We ran DD-r2SCAN on interstitial Al in wurtzite AlN (space group P63mc) (net spin 0 μB at charge +3 and 1 μB at charge +2, in a metastable form at charge +2) (remark: one charge is never the lowest (negative U); such values missed their lab check) and found that its reorganisation energy λ for q = +3, starting at the q = +2 equilibrium geometry is 1.81 eV.
When Hf-site Rh in HZO (space group Pc, no. 7) (spin-polarized, total moment 0 μB at charge state -3 and 1 μB at charge state -4, not the lowest-energy structure but a metastable one at charge state -3) is calculated with HISS (remark: it has rearranged away from the named sites; a lower electronic state was found; one charge is never the lowest (negative U); such values missed their lab check), the reorganisation energy λ for q = -3, starting at the q = -4 equilibrium geometry is 1.61 eV, the S (q = -3, from the q = -4 geometry) is 46, the effective phonon energy ħΩ in charge state -3, along the -3/-4 configuration coordinate is 31 meV, the reorganisation energy λ for q = -4, starting at the q = -3 equilibrium geometry is 1.59 eV, the S (q = -4, from the q = -3 geometry) is 59 and the effective phonon energy ħΩ in charge state -4, along the -3/-4 configuration coordinate is 24 meV.
When a complex of a C vacancy and C-site F in 4H-silicon carbide (space group P6_3mc, no. 186) (h and k C sites, moment 0 μB for q = +1 and 1 μB for q = 0, metastable structure for q = 0) is calculated with DFT-r2SCAN (remark: it has rearranged away from the named sites; such values missed their lab check), the reorganisation energy λ for q = +1, starting at the q = 0 equilibrium geometry is 0.47 eV, the S (q = +1, from the q = 0 geometry) is 9.8, the effective phonon energy ħΩ in charge state +1, along the +1/0 configuration coordinate is 42 meV, the reorganisation energy λ for q = 0, starting at the q = +1 equilibrium geometry is 0.43 eV, the S (q = 0, from the q = +1 geometry) is 8.6 and the effective phonon energy ħΩ in charge state 0, along the +1/0 configuration coordinate is 44 meV.
We ran DFT-HSE06 on Ga-site K in β-gallium(III) oxide (at the Ga site with 6 O neighbors (average distance 2.00 Å), spin moment 0 μB in the 0 charge state and 1 μB in the -1 charge state) (remark: a lower electronic state was found; one charge is never the lowest (negative U); from an extrapolated curve; such values missed their lab check) and found that its reorganisation energy λ for q = -1, starting at the q = 0 equilibrium geometry is 4.26 eV and its S (q = -1, from the q = 0 geometry) is 120.
When a complex of the N self-interstitial and Ga-site Fe in gallium nitride (total magnetic moment 4 μB for q = 0 and 3 μB for q = -1) is calculated with DFT-r2SCAN (remark: such values missed their lab check), the reorganisation energy λ for q = 0, starting at the q = -1 equilibrium geometry is 0.51 eV, the S (q = 0, from the q = -1 geometry) is 14, the effective phonon energy ħΩ in charge state 0, along the 0/-1 configuration coordinate is 30 meV, the reorganisation energy λ for q = -1, starting at the q = 0 equilibrium geometry is 0.73 eV, the S (q = -1, from the q = 0 geometry) is 15 and the effective phonon energy ħΩ in charge state -1, along the 0/-1 configuration coordinate is 42 meV.
When Mg on Al's site in theta-Al2O3 (space group C2/m) (on the Al site with 6 O neighbours at a mean 1.93 Å, net spin 2 μB at charge +1 and 1 μB at charge 0) is calculated with DFT-HSE06 (remark: from an extrapolated curve; such values missed their lab check), the reorganisation energy λ for q = +1, starting at the q = 0 equilibrium geometry is 0.98 eV and the S (q = +1, from the q = 0 geometry) is 16.
When Pt on Si's site next to Sb on Si's site in diamond cubic Si (space group Fd-3m) (net spin 0 μB at charge +1 and 1 μB at charge 0) is calculated with DD-r2SCAN (remark: such values missed their lab check), the reorganisation energy λ for q = +1, starting at the q = 0 equilibrium geometry is 0.13 eV, the S (q = +1, from the q = 0 geometry) is 7.8, the effective phonon energy ħΩ in charge state +1, along the +1/0 configuration coordinate is 17 meV, the reorganisation energy λ for q = 0, starting at the q = +1 equilibrium geometry is 0.13 eV, the S (q = 0, from the q = +1 geometry) is 7.7 and the effective phonon energy ħΩ in charge state 0, along the +1/0 configuration coordinate is 17 meV.
We ran DFT-r2SCAN on a vacancy of C next to interstitial H in C (space group Fd-3m) (net spin 2 μB at charge -1 and 1 μB at charge -2) (remark: such values missed their lab check) and found that its reorganisation energy λ for q = -1, starting at the q = -2 equilibrium geometry is 0.15 eV, its S (q = -1, from the q = -2 geometry) is 1.7, its effective phonon energy ħΩ in charge state -1, along the -1/-2 configuration coordinate is 89 meV, its reorganisation energy λ for q = -2, starting at the q = -1 equilibrium geometry is 0.11 eV, its S (q = -2, from the q = -1 geometry) is 1.3 and its effective phonon energy ħΩ in charge state -2, along the -1/-2 configuration coordinate is 81 meV.
When B on Be's site in wurtzite BeO (space group P63mc) (net spin 0 μB at charge -3 and 1 μB at charge -4, in a metastable form at charge -4) is calculated with HISS (remark: the same atoms are lower as another defect; an unsure charge correction; such values missed their lab check), the reorganisation energy λ for q = -3, starting at the q = -4 equilibrium geometry is 2.35 eV and the reorganisation energy λ for q = -4, starting at the q = -3 equilibrium geometry is 1.86 eV.
When W on Hf's site next to a vacancy of Hf in monoclinic HfO2 (space group P21/c) (net spin 0 μB at charge 0 and 1 μB at charge -1) is calculated with DFT-r2SCAN (remark: one charge is never the lowest (negative U); such values missed their lab check), the reorganisation energy λ for q = -1, starting at the q = 0 equilibrium geometry is 3.30 eV.
When Al on Si's site next to C on Si's site in beta-Si3N4 (space group P63/m) (net spin 0 μB at charge -1 and 1 μB at charge -2) is calculated with DFT-r2SCAN (remark: the pair isn't bound at some charges; from an extrapolated curve; such values missed their lab check), the reorganisation energy λ for q = -2, starting at the q = -1 equilibrium geometry is 2.09 eV and the S (q = -2, from the q = -1 geometry) is 48.
We ran DFT-r2SCAN on interstitial H in gallium phosphide (spin-polarized, total moment 1 μB at charge state 0 and 0 μB at charge state -1, not the lowest-energy structure but a metastable one at charge state -1) (remark: one charge is never the lowest (negative U); such values missed their lab check) and found that its reorganisation energy λ for q = 0, starting at the q = -1 equilibrium geometry is 0.24 eV, its S (q = 0, from the q = -1 geometry) is 13, its effective phonon energy ħΩ in charge state 0, along the 0/-1 configuration coordinate is 18 meV, its reorganisation energy λ for q = -1, starting at the q = 0 equilibrium geometry is 0.23 eV, its S (q = -1, from the q = 0 geometry) is 12 and its effective phonon energy ħΩ in charge state -1, along the 0/-1 configuration coordinate is 18 meV.
When Zr-site Au in baddeleyite (zirconium dioxide) (spin-polarized, total moment 1 μB at charge state +2 and 0 μB at charge state +1, not the lowest-energy structure but a metastable one at charge state +1) is calculated with DD-r2SCAN (remark: from an extrapolated curve; such values missed their lab check), the reorganisation energy λ for q = +2, starting at the q = +1 equilibrium geometry is 1.13 eV and the S (q = +2, from the q = +1 geometry) is 28.
We ran DD-r2SCAN on O on As's site next to a vacancy of As in zinc-blende GaAs (space group F-43m) (net spin 1 μB at charge +1 and 0 μB at charge 0, in a metastable form at charge +1) (remark: one charge is never the lowest (negative U); from an extrapolated curve; such values missed their lab check) and found that its reorganisation energy λ for q = +1, starting at the q = 0 equilibrium geometry is 0.45 eV.
When a complex of an In vacancy and In-site Ga in bixbyite indium(III) oxide (6-fold O-coordinated In site (mean distance 2.18 Å) and 6-fold O-coordinated In site (mean distance 2.19 Å), total magnetic moment 1 μB for q = -2 and 0 μB for q = -3, metastable configuration for q = -2) is calculated with DFT-HSE06 (remark: one charge is never the lowest (negative U); such values missed their lab check), the reorganisation energy λ for q = -2, starting at the q = -3 equilibrium geometry is 0.88 eV, the S (q = -2, from the q = -3 geometry) is 27, the effective phonon energy ħΩ in charge state -2, along the -2/-3 configuration coordinate is 28 meV, the reorganisation energy λ for q = -3, starting at the q = -2 equilibrium geometry is 1.17 eV, the S (q = -3, from the q = -2 geometry) is 33 and the effective phonon energy ħΩ in charge state -3, along the -2/-3 configuration coordinate is 32 meV.
When a complex of a Ga vacancy and a Zn-on-Ga antisite in IGZO (space group P2/m, no. 10) (cation-ordered structure, total magnetic moment 1 μB for q = -1 and 0 μB for q = -2) is calculated with DFT-HSE06 (remark: one charge is never the lowest (negative U); the spin is unsure; the pair isn't bound at some charges; such values missed their lab check), the reorganisation energy λ for q = -1, starting at the q = -2 equilibrium geometry is 1.52 eV and the reorganisation energy λ for q = -2, starting at the q = -1 equilibrium geometry is 1.61 eV.
When O-site N in alpha-quartz germania (space group P3_121, no. 152) (total magnetic moment 2 μB for q = +1 and 1 μB for q = 0) is calculated with DFT-HSE06 (remark: the same atoms are lower as another defect; such values missed their lab check), the reorganisation energy λ for q = +1, starting at the q = 0 equilibrium geometry is 1.37 eV, the S (q = +1, from the q = 0 geometry) is 48, the effective phonon energy ħΩ in charge state +1, along the +1/0 configuration coordinate is 24 meV, the reorganisation energy λ for q = 0, starting at the q = +1 equilibrium geometry is 1.73 eV, the S (q = 0, from the q = +1 geometry) is 56 and the effective phonon energy ħΩ in charge state 0, along the +1/0 configuration coordinate is 27 meV.